{"compound": "LaScBr4Cl2", "space_group": "Pm", "system": "-0.75% uniaxial strain along [001]", "method": "r2SCAN", "remark": "doubtful: the cell may not be fully relaxed", "theoretical min. direct gap [eV]": 2.765}
{"compound": "Ni2InSb", "space_group": "Pmma", "method": "PBE", "cell volume per atom [Å3/atom]": 18}
{"compound": "In2Ga2SeTe3", "space_group": "Fmm2", "system": "-3% biaxial strain in the (100) plane", "method": "MACE-MPA-0 (machine-learned potential)", "cell volume per atom [Å3/atom]": 29}
{"compound": "Hg2Cd2S3Se", "space_group": "P3m1", "method": "HSE06", "theoretical band gap [eV]": 0.6}
{"compound": "NaLiFe2F6", "space_group": "Amm2", "system": "+2% uniaxial strain along [001], other dimensions held", "method": "PET-OMat-S (machine-learned potential)", "remark": "doubtful: it relaxed to a cell whose proportions differ from the given one's by over 8%", "E_strain [meV/atom]": 1.147, "tension-positive uniaxial stress [GPa]": 1.532}
{"compound": "4H-SiC", "space_group": "P63mc", "lab value": "a = 3.08 Å (4H, may contain about 1 at% Al, X-ray diffraction), density = 3.2 g/cm³ (4-layer polytype, ceramic, sintered, mixed 4H/6H, powder with 1.69 wt% O)", "method": "r2SCAN", "lattice parameter a [Å]": 3.077, "length of lattice vector c [Å]": 10.07, "crystallographic density D_x [g/cc]": 3.225, "mean nearest-neighbour (NN) spacing [Å]": 1.884, "shortest Si–X distance (X any atom) [Å]": 1.883}
{"compound": "InBAsSb", "space_group": "Pmm2", "method": "LDA", "lowest zone-center optical phonon frequency (negative if imaginary) [cm⁻¹]": 44.23}
{"compound": "MgHf2O5", "space_group": "Cmcm", "method": "PBE", "remark": "doubtful", "directionally averaged hole effective mass (harmonic mean) [m_0]": 1.045}
{"compound": "Mg2CdZnO4", "space_group": "I4/mmm", "method": "PBE", "cell volume per atom [Å3/atom]": 11}
{"compound": "GaP", "lab value": "band gap = 2.25 eV (zincblende, 300 K)", "method": "GW (G0W0 from LDA)", "theoretical band gap [eV]": 2.3}
{"compound": "SrMg2N2", "space_group": "P4mm", "system": "-1% uniaxial strain along [100]", "method": "PBEsol", "low-frequency dielectric constant": 22}
{"compound": "ScGaAl2N4", "space_group": "Cm", "method": "PBE", "m_e* [m_0]": 0.28}